## Hf₀.₇₅Zr₀.₂₅O₂ (Pbcn, SG 60) with magnesium at 3.12% of cation sites, charge neutrality being kept by oxygen vacancies at 1.56% of oxygen sites, stress-free, Hf₂₃Zr₈MgO₆₃ SQS supercell, one configuration
r²SCAN+rVV10 results
volume/cation: 36.39 Å³

## antipolar orthorhombic (Pbca) HfO2 with Be on 3.12% of the cation sites and compensating vacancies on 1.56% of the O sites, clamped to the polar phase's (111) plane at 0% biaxial strain, in its own lowest orientation, one quasi-random Hf31BeO63 cell
r²SCAN+rVV10 results
volume/cation: 32.95 Å³
half the trace of the in-plane stress tensor (tensile positive): 1.1 GPa

## P42/nmc-phase ZrO₂ whose cation sites are 12.5% Al and whose O sites are 3.12% vacant, the vacancies compensating the dopant, film constrained in plane to the (001) net of the polar phase, biaxially strained by 0%, own lowest-energy orientation, alloy modeled by one Zr₂₈Al₄O₆₂ SQS
r²SCAN+rVV10 results
remark: the tetragonal cell is distorted, and is tetragonal only on average
volume/cation: 33.34 Å³
half the trace of the in-plane stress tensor (tensile positive): 1.9 GPa

## polar orthorhombic (Pca21) ZrO2 with Y on 6.25% of the cation sites and H on 3.12% of the anion sites, stress-free, one quasi-random Zr30Y2O62H2 cell, uniform polarization reversal through the tetragonal structure
r²SCAN+rVV10 results
volume per cation site (TS): 34.21 Å³
calculated VBM–CBM gap (at the transition state): 4.51 eV

## polar orthorhombic Hf₀.₅Zr₀.₅O₂ (space group Pca2_1) with 12.5% of the cations replaced by Y and 6.25% by W, unstressed, one Hf₁₃Zr₁₃Y₄W₂O₆₄ SQS, +P to −P along the lowest unconstrained path located, 32 f.u. switched
r²SCAN+rVV10 results
volume per cation site (TS): 34.53 Å³
calculated VBM–CBM gap (at the transition state): 3.01 eV

## wurtzite Al0.67Sc0.33N with Zn on 2.08% of the cation sites and Ti on 2.08% of the cation sites, stress-free, one quasi-random Al30Sc16TiZnN48 cell, uniform polarization reversal through the layered hexagonal structure
r²SCAN+rVV10 results
volume per cation site (TS): 22.15 Å³
saddle-point c/a ratio: 1.297
calculated VBM–CBM gap (at the transition state): 1.99 eV

## wurtzite GaN co-doped with Mg (16.7% of cation sites) and Hf (16.7% of cation sites), (0001)-oriented film at +2% biaxial strain, single Ga₃₂Mg₈Hf₈N₄₈ special quasirandom structure, lowest unconstrained polarization-switching path found for 48 formula units
r²SCAN+rVV10 results
volume per cation site (TS): 24.86 Å³
saddle-point c/a ratio: 1.535
calculated VBM–CBM gap (at the transition state): 1.91 eV

## polar orthorhombic (Pca21) Hf0.5Zr0.5O2 with Ga on 6.25% of the cation sites and P on 6.25% of the cation sites, stress-free, one quasi-random Hf14Zr14Ga2P2O64 cell
r²SCAN+rVV10 results
volume/cation: 33.54 Å³
average anion off-centring along the polar direction, relative to the fluorite sites: 0.203 angstrom